DFT results

At the PBEsol+D3 level, Ba3SrO8 (Immm) (remark: doubtful: it includes the strain energy of another functional's geometry) shows a mixing energy relative to BaO2 and SrO2 in the I4/mmm structure of 13.53 meV atom⁻¹.